Simulation summary

Within LDA on r2SCAN+rVV10 geometries, a free-standing (001) film of 6 cation layers cut from monoclinic (P21/c) HfO2 (2×1 cell, bare, doped with 1 Si for Hf per 53 Å² cell, dopants in the second cation layer) (remark: not checked against measurements) is found to have a dissolution energy of SiO2 (α-cristobalite) with formation of monoclinic HfO₂ of 1.044 eV per Si and a Δ(E_vac,near − E_vac,far) on doping (faces near to and far from the dopants) of -0.20 eV.
a free-standing (001) film of 6 cation layers cut from polar orthorhombic (Pca21) ZrO2 (polar axis c, 1×2 cell, with 2 × (OH⁻ added on the positive face and H⁺ added on the negative face), doped with 1 Si for Zr per 53 Å² cell, dopants in the middle layers) was studied in PBEsol on r2SCAN+rVV10 geometries (remark: not checked against measurements), where its dissolution energy of SiO2 (α-cristobalite) with formation of monoclinic ZrO₂ equals 1.132 eV per Si.
an M-phase (P21/c) Hf₀.₅Zr₀.₅O₂ (-111) film with 6 layers of metal ions and vacuum on both sides (Hf and Zr in alternate planes, bare, doped with 1 Si for Hf per 44 Å² cell, dopants in the outermost cation layer) was studied in one-shot HSE06 on r2SCAN+rVV10 orbitals and geometries (remark: not checked against measurements), where its dissolution energy of SiO2 (α-cristobalite) with formation of monoclinic HfO₂ equals 1.040 eV per Si.